First-principles data

Si in Fd-3m, F interstitial at the vacancy-type Frank partial, Burgers vector 1/3⟨111⟩, line along ⟨110⟩, fault plane (111), core structure: 5/7 ring, with every atom fourfold, one defect per 15.4 Å of line | HSE06 on r2SCAN geometries (remark: the same calculation in r2SCAN missed its lab check) | defect–dislocation interaction energy, attraction counted as positive, Fermi energy 0.17 eV above the valence band edge 1.21 eV | defect–dislocation interaction energy, attraction counted as positive, Fermi energy 0.92 eV above the valence band edge 1.24 eV
GaAs in F-43m, interstitial Ni at the As core of the Lomer edge dislocation, Burgers vector 1/2⟨110⟩, line along ⟨110⟩, glide plane (001), core structure: 5/7 ring, one defect per 16.0 Å of line | r2SCAN (remark: this method missed its lab check in Si; the crystal between the cell's cores is strongly sheared) | defect–dislocation interaction energy, attraction counted as positive, Fermi energy 0.24 eV above the valence band edge 0.64 eV | defect–dislocation interaction energy, attraction counted as positive, Fermi energy 0.37 eV above the valence band edge 0.64 eV
CdTe in F-43m, Na on Cd's site at the Cd core of the Frank partial of interstitial type, 1/3⟨111⟩ partial dislocation, line along ⟨110⟩, fault in the (111) plane, core configuration of lowest energy found, periodic images of the defect 18.5 Å apart along the line | HSE06 on r2SCAN geometries (remark: the same calculation in r2SCAN missed its lab check in Si; the core shifts or is rebuilt, so it depends on the defects' spacing; includes the potential of a charged line, which depends on the cell) | E_bind to the dislocation, positive when bound, E_F at 65% of E_g from the valence band maximum, q_core = +1 and q_bulk = -1 1.28 eV | defect–dislocation binding energy for q = -1, positive for attraction 0.81 eV
Al in Fm-3m, Zr on Al's site at the 1/2⟨110⟩ edge dislocation, Burgers vector 1/2⟨110⟩, line along ⟨112⟩, glide plane (111), one defect per 9.8 Å of line | r2SCAN on PBEsol geometries (remark: this method missed its lab check) | E_b to the dislocation, positive if attractive 0.40 eV
GaSb in F-43m, Fe_Ga at the Sb core of the 30° Shockley partial dislocation, Burgers vector 1/6⟨112⟩, line along ⟨110⟩, glide plane (111), core structure: glide set, with its core atoms paired along the line, one defect per 17.3 Å of line | dielectric-dependent r2SCAN hybrid on r2SCAN geometries (remark: the same calculation in r2SCAN missed its lab check in Si; includes the potential of a charged line, which depends on the cell; an electronic state is unsure) | defect–dislocation binding energy for q = -1, positive for attraction 0.46 eV
ZnO in P63mc, Cu substituting for Zn at a c-type threading screw dislocation (TSD), Burgers vector b = [0001], ξ ∥ [0001], most stable core structure found, defect spacing of 10.4 Å along the dislocation line | r2SCAN (remark: this method missed its lab check in Si) | defect–dislocation binding energy for q = 0, positive for attraction 1.33 eV | defect–dislocation binding energy for q = +1, positive for attraction 1.80 eV
GaN in P63mc, interstitial Be atom at an edge-type threading dislocation (a-type), Burgers vector 1/3⟨11-20⟩, line along [0001], glide plane (1-100), core structure: 5/7 ring, one defect per 10.4 Å of line | dielectric-dependent r2SCAN hybrid on r2SCAN geometries (remark: the same calculation in r2SCAN missed its lab check in Si) | E_bind to the dislocation, positive when bound, E_F at 51% of E_g from the valence band maximum, q_core = 0 and q_bulk = +2 4.24 eV
Ag in Fm-3m, Sb solute substituting for Ag at the edge dislocation with Burgers vector 1/2⟨110⟩, b = 1/2⟨110⟩, ξ ∥ ⟨112⟩, (111) glide plane, defect repeated periodically every 9.9 Å along the line | r2SCAN on PBEsol geometries (remark: this method missed its lab check) | E_b to the dislocation, positive if attractive 0.23 eV
BP in F-43m, interstitial Cu at the B core of the 30° Shockley partial, Burgers vector 1/6⟨112⟩, line along ⟨110⟩, glide plane (111), core structure: glide set, with its core atoms paired along the line, one defect per 12.8 Å of line | HSE06 on r2SCAN geometries (remark: the same calculation in r2SCAN missed its lab check in Si; includes the potential of a charged line, which depends on the cell) | defect–dislocation binding energy for q = +1, positive for attraction 2.04 eV
Ge in Fd-3m, interstitial C at the perfect screw dislocation, Burgers vector 1/2⟨110⟩, line along ⟨110⟩, core structure: glide set, reconstructed with a double period, one defect per 16.1 Å of line | HSE06 on r2SCAN geometries (remark: the same calculation in r2SCAN missed its lab check in Si; an electronic state is unsure) | defect–dislocation interaction energy, attraction counted as positive, Fermi energy 0.17 eV above the valence band edge 2.29 eV | defect–dislocation interaction energy, attraction counted as positive, Fermi energy 0.42 eV above the valence band edge 2.44 eV
Zr in P63/mmc, substitutional Cu on the Zr site at a prismatic ⟨a⟩ edge dislocation, slip vector 1/3⟨11-20⟩, slip plane (1-100), dislocation line parallel to [0001], linear defect density 1 per 10.2 Å | RPBE on PBEsol geometries (remark: the same calculation in r2SCAN missed its lab check in other metals) | E_b to the dislocation, positive if attractive 0.92 eV
AlN in P63mc, Sn substituting for Al at a c-type threading screw dislocation (TSD), Burgers vector b = [0001], ξ ∥ [0001], most stable core structure found, defect spacing of 10.0 Å along the dislocation line | HSE06 on r2SCAN geometries (remark: the same calculation in r2SCAN missed its lab check in Si) | defect–dislocation interaction energy, attraction counted as positive, Fermi energy 1.8 eV above the valence band edge 1.49 eV | defect–dislocation interaction energy, attraction counted as positive, Fermi energy 3.94 eV above the valence band edge 3.52 eV